Sr2NiTeO6 (P2_1/c, No. 14) | r²SCAN+U | rms displacement at 298 K (Sr, a): 0.081 Å | rms displacement at 298 K (Sr, b): 0.085 Å | rms displacement at 298 K (Sr, c): 0.081 Å | rms displacement at 298 K (Ni, a): 0.067 Å | rms displacement at 298 K (Ni, b): 0.067 Å | rms displacement at 298 K (Ni, c): 0.067 Å